Sr6Ag5 (Immm) | DFT (r2SCAN) | bare conduction-electron plasma energy Ep 3.47 eV | lowest principal unscreened plasma frequency 2.98 eV | energy of the lowest plasmon mode 7.28 eV | negative of the ratio of the real to the imaginary part of the permittivity at 633 nm 0.64 | percentage of solar radiation absorbed by an opaque slab 37 % | visible light transmittance of a 10 nm film 53 %
tetragonal Y2Pt4SnGe3 (P-4m2, #115) | DFT (r2SCAN) | bare conduction-electron plasma energy Ep 4.65 eV | lowest principal unscreened plasma frequency 4.54 eV | energy of the lowest plasmon mode 15.64 eV | negative of the ratio of the real to the imaginary part of the permittivity at 633 nm 0.28 | percentage of solar radiation absorbed by an opaque slab 45 % | visible light transmittance of a 10 nm film 35 %
orthorhombic La6Ag5Au (Cmmm, #65) | DFT (r2SCAN) | bare conduction-electron plasma energy Ep 4.52 eV | lowest principal unscreened plasma frequency 4.35 eV | energy of the lowest plasmon mode 10.59 eV | negative of the ratio of the real to the imaginary part of the permittivity at 633 nm 0.21 | percentage of solar radiation absorbed by an opaque slab 41 % | visible light transmittance of a 10 nm film 33 %
orthorhombic TaNb6W5 (Immm, #71) | DFT (r2SCAN) | bare conduction-electron plasma energy Ep 7.23 eV | lowest principal unscreened plasma frequency 6.87 eV | energy of the lowest plasmon mode 14.41 eV | negative of the ratio of the real to the imaginary part of the permittivity at 633 nm 0.15 | percentage of solar radiation absorbed by an opaque slab 33 % | visible light transmittance of a 10 nm film 21 %
Ca3Pt4Cd8 (Fm-3m) | DFT (r2SCAN) | bare conduction-electron plasma energy Ep 3.25 eV | energy of the lowest plasmon mode 8.66 eV | negative of the ratio of the real to the imaginary part of the permittivity at 633 nm 0.80 | percentage of solar radiation absorbed by an opaque slab 31 % | visible light transmittance of a 10 nm film 40 % | average interband ε₂ between 800 and 2500 nm 38
orthorhombic Ca2YMg2 (Cmmm, #65) | DFT (r2SCAN) | bare conduction-electron plasma energy Ep 3.59 eV | lowest principal unscreened plasma frequency 3.48 eV | energy of the lowest plasmon mode 9.91 eV | negative of the ratio of the real to the imaginary part of the permittivity at 633 nm 0.82 | percentage of solar radiation absorbed by an opaque slab 37 % | visible light transmittance of a 10 nm film 45 %
orthorhombic NiSnTe (Pmn2_1, #31) | DFT (r2SCAN) | bare conduction-electron plasma energy Ep 3.20 eV | lowest principal unscreened plasma frequency 2.84 eV | energy of the lowest plasmon mode 16.81 eV | percentage of solar radiation absorbed by an opaque slab 43 % | visible light transmittance of a 10 nm film 16 % | spectral extent of optical hyperbolicity 0.00 eV
hexagonal Mo2FeNi3 (P6_3/mmc, #194) | DFT (r2SCAN) | bare conduction-electron plasma energy Ep 3.27 eV | lowest principal unscreened plasma frequency 2.57 eV | energy of the lowest plasmon mode 9.31 eV | negative of the ratio of the real to the imaginary part of the permittivity at 633 nm 0.12 | percentage of solar radiation absorbed by an opaque slab 35 % | visible light transmittance of a 10 nm film 11 %
LaCu9Al4 (I4/mcm) | DFT (r2SCAN) | bare conduction-electron plasma energy Ep 3.95 eV | lowest principal unscreened plasma frequency 3.54 eV | energy of the lowest plasmon mode 13.48 eV | negative of the ratio of the real to the imaginary part of the permittivity at 633 nm 0.41 | percentage of solar radiation absorbed by an opaque slab 33 % | visible light transmittance of a 10 nm film 28 %
tetragonal LaNi2Zn4 (P4_2/mnm, #136) | DFT (r2SCAN) | bare conduction-electron plasma energy Ep 4.41 eV | lowest principal unscreened plasma frequency 3.89 eV | energy of the lowest plasmon mode 12.84 eV | negative of the ratio of the real to the imaginary part of the permittivity at 633 nm 0.20 | percentage of solar radiation absorbed by an opaque slab 38 % | visible light transmittance of a 10 nm film 22 %
tetragonal Y2MgSnN (P4/mmm, #123) | DFT (r2SCAN) | bare conduction-electron plasma energy Ep 3.72 eV | lowest principal unscreened plasma frequency 3.67 eV | energy of the lowest plasmon mode 14.09 eV | percentage of solar radiation absorbed by an opaque slab 57 % | visible light transmittance of a 10 nm film 32 % | spectral extent of optical hyperbolicity 0.00 eV
monoclinic Y2MgCu2 (C2/c, #15) | DFT (r2SCAN) | bare conduction-electron plasma energy Ep 3.32 eV | lowest principal unscreened plasma frequency 2.95 eV | energy of the lowest plasmon mode 12.00 eV | negative of the ratio of the real to the imaginary part of the permittivity at 633 nm 1.1 | percentage of solar radiation absorbed by an opaque slab 33 % | visible light transmittance of a 10 nm film 40 %
Pd9In2Sb (P4/mmm) | DFT (r2SCAN) | bare conduction-electron plasma energy Ep 3.58 eV | lowest principal unscreened plasma frequency 3.32 eV | negative of the ratio of the real to the imaginary part of the permittivity at 633 nm 0.32 | percentage of solar radiation absorbed by an opaque slab 36 % | visible light transmittance of a 10 nm film 18 % | spectral extent of optical hyperbolicity 0.00 eV
hexagonal Ca6AuSb2 (P-62m, #189) | r2SCAN+rVV10 | bare conduction-electron plasma energy Ep 1.66 eV | lowest principal unscreened plasma frequency 0.49 eV | energy of the lowest plasmon mode 11.78 eV | interband absorption edge 0.31 eV | negative of the ratio of the real to the imaginary part of the permittivity at 633 nm 0.08 | percentage of solar radiation absorbed by an opaque slab 57 %
hexagonal Ca4Au9Al13 (P-6m2, #187) | DFT (r2SCAN) | bare conduction-electron plasma energy Ep 3.93 eV | lowest principal unscreened plasma frequency 2.81 eV | energy of the lowest plasmon mode 13.34 eV | negative of the ratio of the real to the imaginary part of the permittivity at 633 nm 1.0 | percentage of solar radiation absorbed by an opaque slab 31 % | visible light transmittance of a 10 nm film 37 %
monoclinic SrCaRu2Si4 (Pm, #6) | DFT (r2SCAN) | bare conduction-electron plasma energy Ep 3.72 eV | lowest principal unscreened plasma frequency 2.76 eV | energy of the lowest plasmon mode 16.13 eV | percentage of solar radiation absorbed by an opaque slab 52 % | visible light transmittance of a 10 nm film 34 % | spectral extent of optical hyperbolicity 0.00 eV
hexagonal Ta5Al3C (P6_3/mcm, #193) | DFT (r2SCAN) | bare conduction-electron plasma energy Ep 2.92 eV | lowest principal unscreened plasma frequency 2.48 eV | energy of the lowest plasmon mode 20.40 eV | percentage of solar radiation absorbed by an opaque slab 44 % | visible light transmittance of a 10 nm film 20 % | spectral extent of optical hyperbolicity 0.00 eV
monoclinic Sc5O5N (C2/m, #12) | DFT (r2SCAN) | bare conduction-electron plasma energy Ep 4.27 eV | lowest principal unscreened plasma frequency 3.59 eV | energy of the lowest plasmon mode 2.40 eV | spectral width of the transmission window above the plasmon 1.78 eV | negative of the ratio of the real to the imaginary part of the permittivity at 633 nm 0.99 | percentage of solar radiation absorbed by an opaque slab 47 %
tetragonal Co2RhGa4 (I4/mmm, #139) | DFT (r2SCAN) | bare conduction-electron plasma energy Ep 4.70 eV | lowest principal unscreened plasma frequency 4.09 eV | energy of the lowest plasmon mode 17.66 eV | negative of the ratio of the real to the imaginary part of the permittivity at 633 nm 0.08 | percentage of solar radiation absorbed by an opaque slab 43 % | visible light transmittance of a 10 nm film 28 %
CaAuAl3 (I4mm) | DFT (r2SCAN) | bare conduction-electron plasma energy Ep 5.58 eV | energy of the lowest plasmon mode 12.55 eV | negative of the ratio of the real to the imaginary part of the permittivity at 633 nm 0.03 | percentage of solar radiation absorbed by an opaque slab 39 % | visible light transmittance of a 10 nm film 20 % | spectral extent of optical hyperbolicity 0.00 eV
orthorhombic LaPd2Si (Pnma, #62) | DFT (r2SCAN) | bare conduction-electron plasma energy Ep 2.34 eV | lowest principal unscreened plasma frequency 1.65 eV | energy of the lowest plasmon mode 13.26 eV | percentage of solar radiation absorbed by an opaque slab 47 % | visible light transmittance of a 10 nm film 27 % | spectral extent of optical hyperbolicity 0.00 eV
monoclinic Sr2Zn3Al2 (C2/m, #12) | DFT (r2SCAN) | bare conduction-electron plasma energy Ep 4.33 eV | lowest principal unscreened plasma frequency 3.26 eV | energy of the lowest plasmon mode 10.95 eV | negative of the ratio of the real to the imaginary part of the permittivity at 633 nm 0.28 | percentage of solar radiation absorbed by an opaque slab 38 % | visible light transmittance of a 10 nm film 22 %
cubic Sr2Ir2O7 (Fd-3m, #227) | DFT (r2SCAN) | bare conduction-electron plasma energy Ep 2.23 eV | energy of the lowest plasmon mode 1.94 eV | spectral width of the transmission window above the plasmon 0.13 eV | percentage of solar radiation absorbed by an opaque slab 53 % | visible light transmittance of a 10 nm film 86 % | average interband ε₂ between 800 and 2500 nm 18
triclinic AuGaSn (P-1, #2) | DFT (r2SCAN) | bare conduction-electron plasma energy Ep 5.63 eV | lowest principal unscreened plasma frequency 4.64 eV | energy of the lowest plasmon mode 12.94 eV | negative of the ratio of the real to the imaginary part of the permittivity at 633 nm 0.38 | percentage of solar radiation absorbed by an opaque slab 30 % | visible light transmittance of a 10 nm film 12 %
tetragonal Sr2Rh4ZnSb3 (P-4m2, #115) | DFT (r2SCAN) | bare conduction-electron plasma energy Ep 3.56 eV | lowest principal unscreened plasma frequency 3.21 eV | energy of the lowest plasmon mode 13.40 eV | negative of the ratio of the real to the imaginary part of the permittivity at 633 nm 0.06 | percentage of solar radiation absorbed by an opaque slab 43 % | visible light transmittance of a 10 nm film 33 %
orthorhombic Sc3Ni3Zn8 (Immm, #71) | DFT (r2SCAN) | bare conduction-electron plasma energy Ep 3.82 eV | lowest principal unscreened plasma frequency 2.95 eV | energy of the lowest plasmon mode 13.65 eV | negative of the ratio of the real to the imaginary part of the permittivity at 633 nm 0.64 | percentage of solar radiation absorbed by an opaque slab 33 % | visible light transmittance of a 10 nm film 28 %
orthorhombic V2MoB4 (Immm, #71) | DFT (r2SCAN) | bare conduction-electron plasma energy Ep 5.20 eV | lowest principal unscreened plasma frequency 4.74 eV | energy of the lowest plasmon mode 23.94 eV | negative of the ratio of the real to the imaginary part of the permittivity at 633 nm 0.08 | percentage of solar radiation absorbed by an opaque slab 39 % | visible light transmittance of a 10 nm film 23 %
rhombohedral YScS2 (R3m, #160) | DFT (r2SCAN) | bare conduction-electron plasma energy Ep 1.84 eV | lowest principal unscreened plasma frequency 1.44 eV | energy of the lowest plasmon mode 18.63 eV | negative of the ratio of the real to the imaginary part of the permittivity at 633 nm 1.0 | percentage of solar radiation absorbed by an opaque slab 45 % | visible light transmittance of a 10 nm film 62 %
rhombohedral Mg4RhPd2Au (R-3m, #166) | DFT (r2SCAN) | bare conduction-electron plasma energy Ep 6.54 eV | lowest principal unscreened plasma frequency 6.41 eV | energy of the lowest plasmon mode 13.07 eV | negative of the ratio of the real to the imaginary part of the permittivity at 633 nm 0.85 | percentage of solar radiation absorbed by an opaque slab 28 % | visible light transmittance of a 10 nm film 35 %
orthorhombic Ti4SiC2 (Cmcm, #63) | DFT (r2SCAN) | bare conduction-electron plasma energy Ep 3.29 eV | lowest principal unscreened plasma frequency 2.62 eV | energy of the lowest plasmon mode 20.17 eV | percentage of solar radiation absorbed by an opaque slab 49 % | visible light transmittance of a 10 nm film 24 % | spectral extent of optical hyperbolicity 0.00 eV
rhombohedral Ca4PdAgAu2 (R-3m, #166) | DFT (r2SCAN) | bare conduction-electron plasma energy Ep 5.73 eV | lowest principal unscreened plasma frequency 5.59 eV | energy of the lowest plasmon mode 7.33 eV | negative of the ratio of the real to the imaginary part of the permittivity at 633 nm 0.81 | percentage of solar radiation absorbed by an opaque slab 32 % | visible light transmittance of a 10 nm film 43 %
rhombohedral Ti8C3ON4 (R-3m, #166) | DFT (r2SCAN) | bare conduction-electron plasma energy Ep 5.11 eV | lowest principal unscreened plasma frequency 4.91 eV | energy of the lowest plasmon mode 12.29 eV | negative of the ratio of the real to the imaginary part of the permittivity at 633 nm 0.40 | percentage of solar radiation absorbed by an opaque slab 41 % | visible light transmittance of a 10 nm film 53 %